Computed values

Crystal & Symmetry & Case & Theory & Remark & Surface energy [J/m2] \\
\hline
Cd3ZnS2Te2 & P3m1 & (11-20) surface, 8.5 Å film & N12-SX & doubtful: it includes the strain energy of another functional's geometry & 0.19 \\
Nb5Mo3 & P4/mmm, #123 & (1 1 0) facet, 4.5 Å thin film & r²SCAN+D3(BJ)-ATM & doubtful: it includes the strain energy of another functional's geometry & 2.89 \\
CaMgY2 & P4/mmm & (110) surface, 5.3 Å film & r²SCAN+SOC & - & 0.78 \\
MgLa2Al & P4/mmm & (110) surface, 5.3 Å film & HSE06 hybrid DFT & doubtful: it includes the strain energy of another functional's geometry & 0.87 \\
NbMo2 & I4/mmm & (110) surface, 6.7 Å film & BLYP & doubtful: it includes the strain energy of another functional's geometry & 2.21 \\
Ir2NiCu2Al5 & Amm2 & (010) surface, 4.2 Å film & r2SCAN meta-GGA & - & 1.66 \\
Sc2HfPd3Ge3 & Amm2 & (010) surface, 11.6 Å film & PET-OMat-S (machine-learned potential) & - & 1.52 \\
CaAu2In & P63/mmc & (10-10) surface, 12.2 Å film & SevenNet-l3i5 (machine-learned potential) & - & 0.69 \\
PdNi5 & P-62m, #189 & (10-10) facet, 7.5 Å thin film & PBEsol+SOC & - & 2.46 \\
La6Ag2Zn & P-3m1, #164 & (11-20) facet, 10.9 Å thin film & r²SCAN+rVV10 & - & 0.86 \\
V5Pd7 & C2/m, #12 & (1 0 0) facet, 12.2 Å thin film & DFT (PBEsol) & - & 2.45 \\
Ca2MgSbBi & Cmc21, #36 & (1 0 0) facet, 9.4 Å thin film & HSE06 hybrid DFT & - & 0.78 \\
ordered Rb0.2Na0.8I & C2/m, #12 & (0 1 0) facet, 4.6 Å thin film & DFT-LDA & doubtful: it includes the strain energy of another functional's geometry & 0.23 \\
TiRhCoZn & F-43m, #216 & (1 1 0) facet, 4.2 Å thin film & DFT (PBEsol) & - & 2.21 \\
SrInClBr2 & P21/m, #11 & (0 1 0) facet, 14.1 Å thin film & DFT (PBEsol) & - & 0.20 \\
Cs2Zn2STe2 & C2/m & (010) surface, 11.0 Å film & r2SCAN meta-GGA & - & 0.24 \\
Ti4GeC2Bi & P-6m2, #187 & (11-20) facet, 6.3 Å thin film & PET-OMat-S (machine-learned potential) & - & 1.67 \\
MgCu2SiS2Se2 & Fmm2, #42 & (1 1 0) facet, 5.5 Å thin film & r²SCAN+SOC & doubtful: it includes the strain energy of another functional's geometry & 0.56 \\
Ag3Sn4 & C2/m, #12 & (0 0 1) facet, 16.6 Å thin film & HSE06 hybrid DFT & doubtful: it includes the strain energy of another functional's geometry & 0.59 \\
Sc3NiAl5 & P-62m, #189 & (10-10) facet, 17.3 Å thin film & SG4 & doubtful: it includes the strain energy of another functional's geometry & 1.71 \\
FeNi6 & R-3, #148 & (10-11) facet, 8.2 Å thin film & HISS & doubtful: it includes the strain energy of another functional's geometry & 1.71 \\
Ru6Al5P & Immm, #71 & (0 0 1) facet, 6.3 Å thin film & r²SCAN+D3(BJ)-ATM & doubtful: it includes the strain energy of another functional's geometry & 2.66 \\
ZrW2MoN2 & P4mm, #99 & (1 1 0) facet, 8.5 Å thin film & optPBE-vdW & doubtful: it includes the strain energy of another functional's geometry & 1.86 \\
IrRh8 & I4/mmm, #139 & (0 0 1) facet, 5.7 Å thin film & PET-OMAD-S (machine-learned potential) & - & 2.63 \\